{"formula": "cubic silicon", "sg": "No. 227", "case": "Mn dopant on the Si lattice site at the Shockley partial with 90° between its line and Burgers vector, Burgers vector 1/6⟨112⟩, line along ⟨110⟩, glide plane (111), core structure: glide set, with the double-period reconstruction, one defect per 15.4 Å of line", "xc": "r²SCAN", "remark": "not checked against measurements", "(0/-1) transition level above the bulk valence band maximum for the defect at the dislocation core [eV]": 0.31, "(+1/0) transition level above the bulk valence band maximum for the defect in bulk material [eV]": 0.17, "(0/-1) transition level above the bulk valence band maximum for the defect in bulk material [eV]": 0.51}
{"formula": "cubic indium phosphide", "sg": "No. 216", "case": "Li_i at the P-terminated core of the 30° Shockley partial, Burgers vector 1/6⟨112⟩, line along ⟨110⟩, glide plane (111), core structure: glide set, with its core atoms paired along the line, one defect per 16.7 Å of line", "xc": "r²SCAN", "remark": "not checked against measurements; includes the potential of a charged line, which depends on the cell", "(+1/-1) transition level above the bulk valence band maximum for the defect at the dislocation core [eV]": 0.56}
{"formula": "cubic aluminum antimonide", "sg": "No. 216", "case": "Al-site Ge at the 90° Sb-core Shockley partial, Burgers vector 1/6⟨112⟩, line along ⟨110⟩, glide plane (111), core structure: glide set, with the double-period reconstruction, one defect per 17.5 Å of line", "xc": "HSE06 on r²SCAN geometries", "remark": "not checked against measurements; includes the potential of a charged line, which depends on the cell", "(+1/-1) transition level above the bulk valence band maximum for the defect at the dislocation core [eV]": 0.61, "(-1/-2) transition level above the bulk valence band maximum for the defect at the dislocation core [eV]": 0.81}
{"formula": "cubic germanium", "sg": "No. 227", "case": "Fe dopant on the Ge lattice site at the Shockley partial with 90° between its line and Burgers vector, Burgers vector 1/6⟨112⟩, line along ⟨110⟩, glide plane (111), core structure: glide set, with the double-period reconstruction, one defect per 16.1 Å of line", "xc": "r²SCAN", "remark": "not checked against measurements", "(0/-1) transition level above the bulk valence band maximum for the defect in bulk material [eV]": 0.04}
{"formula": "SiC", "sg": "F-43m", "case": "B on C's site at the Si core of the 90° Shockley partial, Burgers vector 1/6⟨112⟩, line along ⟨110⟩, glide plane (111), core structure: glide set, with the double-period reconstruction, one defect per 12.3 Å of line", "xc": "r²SCAN", "remark": "not checked against measurements", "(+1/-1) transition level above the bulk valence band maximum for the defect at the dislocation core [eV]": 1.12, "(+1/0) transition level above the bulk valence band maximum for the defect in bulk material [eV]": 0.03, "(0/-1) transition level above the bulk valence band maximum for the defect in bulk material [eV]": 0.42}
{"formula": "cubic gallium arsenide", "sg": "No. 216", "case": "O_As at the As core of the Frank partial bounding an intrinsic stacking fault, b = 1/3⟨111⟩, ξ = ⟨110⟩, SF plane (111), best core geometry from the search, supercell length 16.0 Å per defect along the line", "xc": "r²SCAN", "remark": "not checked against measurements", "(+1/-1) transition level above the bulk valence band maximum for the defect in bulk material [eV]": 0.72}
{"formula": "ZnS", "sg": "F-43m", "case": "interstitial Ag at the Zn core of the 30° Shockley partial, Burgers vector 1/6⟨112⟩, line along ⟨110⟩, glide plane (111), core structure: glide set, unreconstructed, one defect per 15.2 Å of line", "xc": "r²SCAN", "remark": "not checked against measurements", "(+1/-1) transition level above the bulk valence band maximum for the defect in bulk material [eV]": 2.66}
{"formula": "cubic carbon", "sg": "No. 227", "case": "O substituting for C at the interstitial-type Frank partial, Burgers vector 1/3⟨111⟩, line along ⟨110⟩, fault plane (111), core structure: 5/7 ring, with every atom fourfold, one defect per 10.1 Å of line", "xc": "HSE06 on r²SCAN geometries", "remark": "not checked against measurements", "(0/-1) transition level above the bulk valence band maximum for the defect in bulk material [eV]": 4.11, "(-1/-2) transition level above the bulk valence band maximum for the defect in bulk material [eV]": 5.13}
{"formula": "hexagonal gallium nitride", "sg": "No. 186", "case": "Cr substituting for Ga at an a-type threading edge dislocation (TED), Burgers vector 1/3⟨11-20⟩, line along [0001], glide plane (1-100), core structure: 8 ring, one defect per 10.4 Å of line", "xc": "HSE06 on r²SCAN geometries", "remark": "not checked against measurements", "(0/-1) transition level above the bulk valence band maximum for the defect in bulk material [eV]": 3.01}
{"formula": "cubic gallium antimonide", "sg": "No. 216", "case": "S_Sb substitutional defect at a 30° Shockley partial with Sb core, Burgers vector 1/6⟨112⟩, line along ⟨110⟩, glide plane (111), core structure: glide set, with its core atoms paired along the line, one defect per 17.3 Å of line", "xc": "HSE06 on r²SCAN geometries", "remark": "not checked against measurements; includes the potential of a charged line, which depends on the cell; an electronic state is unsure", "(+1/-1) transition level above the bulk valence band maximum for the defect at the dislocation core [eV]": 0.14}
{"formula": "AlN", "sg": "P63mc", "case": "interstitial Li at the threading mixed (a+c) dislocation, Burgers vector 1/3⟨11-23⟩, line along [0001], glide plane (1-100), lowest core structure found, one defect per 10.0 Å of line", "xc": "r²SCAN", "remark": "not checked against measurements", "(+1/0) transition level above the bulk valence band maximum for the defect at the dislocation core [eV]": 1.89, "(0/-1) transition level above the bulk valence band maximum for the defect at the dislocation core [eV]": 2.39}
{"formula": "GaP", "sg": "F-43m", "case": "As on Ga's site at the P core of the 90° Shockley partial, Burgers vector 1/6⟨112⟩, line along ⟨110⟩, glide plane (111), core structure: glide set, with the double-period reconstruction, one defect per 15.4 Å of line", "xc": "r²SCAN", "remark": "not checked against measurements; includes the potential of a charged line, which depends on the cell", "(0/-2) transition level above the bulk valence band maximum for the defect at the dislocation core [eV]": 0.70}
{"formula": "hexagonal zinc oxide", "sg": "No. 186", "case": "As substituting for O at an a-type threading edge dislocation (TED), Burgers vector 1/3⟨11-20⟩, line along [0001], glide plane (1-100), core structure: 8 ring, one defect per 10.4 Å of line", "xc": "HSE06 on r²SCAN geometries", "remark": "not checked against measurements", "(+1/-1) transition level above the bulk valence band maximum for the defect at the dislocation core [eV]": 2.02}